First-principles data

Calculations on AgCuSn in R3m with PET-MAD-S 1.6 (machine-learned potential) yield a compression modulus of 83 GPa.

Calculations on CaF2 in Fm-3m (at 8 GPa) with DFT-PBEsol yield a Hill-averaged shear modulus GH of 49.00 GPa, an aggregate Young's modulus Y (VRH) of 129.6 GPa, a C11 of 208.6 GPa, a C12 of 78.56 GPa and a C44 of 40.51 GPa. In the lab, CaF2 (Fm-3m) at ambient pressure shows a Young's modulus of 98.5 GPa (polycrystal, 298 K, Irtran 3, hot-pressed) and a C44 of 33.9 GPa (293 K). In the lab, CaF2 (cubic, Fm-3m) at ambient pressure shows a C11 of 164 GPa (single crystal, 298 K) and a C12 of 46 GPa (single crystal, 298 K). In the lab, CaF2 (fluorite, Fm-3m) at ambient pressure shows a shear modulus of 42.74 GPa (298 K, Hill average of single-crystal constants, pulse ultrasonic).